First-principles data

Q: What does r²SCAN give for NdYbS3 (Cmcm, orthorhombic) (at 600 K)?
A: The median group velocity vg of the heat carriers in the most thermally resistive direction is 1.2 km s⁻¹ and the κ-weighted median phonon lifetime for transport along the least conductive direction is 3.2 ps.

Q: What does r²SCAN give for yavapaiite-type BaHf(PO4)2?
A: The vibrational frequency with the highest IR intensity is 955 cm^-1, the integrated IR intensity (strongest peak) is 2929 km/mol, the total intensity of the IR-active modes is 10744 km/mol and the highest infrared-active longitudinal optical mode frequency is 1195 cm^-1.